First-principles data

Within transition-state theory on optB88-vdW//r2SCAN+rVV10, isopropoxodimethylaluminium adsorbed on a full inhibitor layer of bis(dimethylamino)dimethylsilane (bound by SiMe2(NMe2)2 → SiC6H17N2* + ½ H2; 1.9 per nm²) on clean (0001) surface of ruthenium (1.57 nm² cell, gas at 10 Pa) (remark: not checked against measurements; with estimated vibrations) is found to have a log10 of the equilibrium fractional coverage by the intact molecule, ignoring reactions (250 °C) of -3.1.
Butylamine adsorbed on amorphous Si3N4 with 4.3 NH2 and 4.3 NH per nm² (1.16 nm² cell, gas at 10 Pa) was studied in transition-state theory on r2SCAN+rVV10 (remark: not checked against measurements; one patch of a glass that a learned potential made; the slab has a lower form), where its log10 of the equilibrium fractional coverage by the intact molecule, ignoring reactions (250 °C) equals -6.6.
WF6 adsorbed on a-HfO2 (6.7 OH/nm²) (1.19 nm² cell, gas at 10 Pa) was studied in transition-state theory on ωB97M-V//r2SCAN+rVV10 (remark: not checked against measurements; includes a rearrangement of the surface; one patch of a glass that a learned potential made), where its log10 of the equilibrium fractional coverage by the intact molecule, ignoring reactions (250 °C) equals 0.0.
Within transition-state theory on r2SCAN+rVV10, tricarbonyl(trimethylenemethane)ruthenium adsorbed on a full inhibitor layer of ethanol (bound by EtOH → C2H5O* + ½ H2; 5.9 per nm²), less one molecule per cell, on clean (110) surface of molybdenum (1.54 nm² cell, gas at 10 Pa) (remark: not checked against measurements; it binds more strongly between the inhibitors; the reference layer relaxed to a lower form; with estimated vibrations) is found to have a log10 of the equilibrium fractional coverage by the intact molecule, ignoring reactions (250 °C) of -10.6.